Calculated properties

According to r2SCAN+U, rhombohedral RbBiF₄ in R-3m, rhombohedral has a net magnetic moment of 0.00 μB/atom.
According to r2SCAN meta-GGA, rhombohedral Co₁₂Zn₃GaN₃ in R-3m, rhombohedral has a net magnetic moment of 0.76 μB/atom.
At the r2SCAN meta-GGA level, α-Zn₂SiO₄ shows a net magnetic moment of 0.00 μB/atom.
According to r2SCAN+U, tetragonal FeAlB₂As₄O₁₆ in I-4, tetragonal (remark: the magnetic order is undecided) has a net magnetic moment of 0.21 μB/atom.
At the r2SCAN meta-GGA level, rhombohedral Pb₂O₃ in R-3, rhombohedral shows a net magnetic moment of 0.00 μB/atom.
According to r2SCAN meta-GGA, rhombohedral LiMgHf₂B₅ in R-3m, rhombohedral has a net magnetic moment of 0.00 μB/atom.
At the GGA-PBEsol level, orthorhombic ZrCuGe in Pnma, orthorhombic shows a net magnetic moment of 0.00 μB/atom.
At the r2SCAN meta-GGA level, CoRh2Cd in Fm-3m shows a net magnetic moment of 0.95 μB/atom.